Formula; Symmetry; System; Functional; Remark; Result
La2Cu2O5; C2/m; (100) surface, 18.3 Å film; SevenNet-0 (machine-learned potential); -; surface energy 0.5 J m⁻²
Zr3Ti3GeSi2; P31m; -; r2SCAN; -; "unit-cell parameter a 7.070 angstrom; cell parameter along the c axis 3.694 angstrom"
trigonal Cd6S2Se3Te; P31m; -; LDA; -; hole conductivity effective mass (directional harmonic mean) 0.202 m_0
rhombohedral CoAlF6; R-3; (10-10) surface, 4.3-Å-thick slab; PBEsol; -; net magnetization 0.5 μB/atom
Nb3In; Pm-3n; Fe substituting for Nb, 1 in 24; HSE06; doubtful; net spin magnetisation per cell 3.478 Bohr magnetons
orthorhombic Sc5Bi; Cmmm; -; SevenNet-0 (machine-learned potential); -; average volume per atom 24 Å^3/atom
triclinic Hg5ZnSeTe5; P1; -; HSE06; -; calculated HOMO-LUMO gap 0.047 eV
monoclinic GaAl2Te3; C2/m; Si replacing Al (Si_Al) (next to 1 Al and 3 Te), 1 out of 12; r²SCAN+D3(BJ); doubtful; ΔE_sub 2.0 eV
rhombohedral Ba3La4O9; R3; -; HSE06; -; "calculated widest gap in the density of states around EF 4.398 eV; calculated HOMO-LUMO gap 4.398 eV"
monoclinic Ga6NP2As3; C2; neutral As antisite on the P site (As_P) (site 2 of 2), 36 atoms/cell; PBEsol; -; "mean radial displacement of the defect's first coordination shell (positive outward) 0.059 angstrom; maximum change in position of a host atom 0.063 angstrom"
hexagonal ZrV2; P63/mmc; (10-10) surface, 13.4-Å-thick slab; vdW-DF2; -; average DOS within approximately ±0.2 eV of the Fermi level 1.537 states/eV per atom
tetragonal CaPb7Se8; P4/mmm; far configuration; optPBE-vdW; -; "calculated widest gap in the density of states around EF 0.472 eV; calculated HOMO-LUMO gap 0.472 eV"
rhombohedral Mo3N2; R-3m; (10-11) surface, 7.3-Å-thick slab; SevenNet-0 (machine-learned potential); -; surface energy 1.6 J m⁻²
monoclinic Rb2MoO2S2; C2/c; W replacing Mo (W_Mo), 1 out of 4; SCAN0; -; "calculated widest gap in the density of states around EF 4.155 eV; calculated HOMO-LUMO gap 4.155 eV"
tetragonal LaIr2B2N; I4/mmm; P replacing N (P_N), 1 out of 5; HSE06; -; ΔE_sub 1.7 eV
triclinic Ti2TaMoC3; P-1; -; HISS+SOC; -; calculated energy band gap 0.0 eV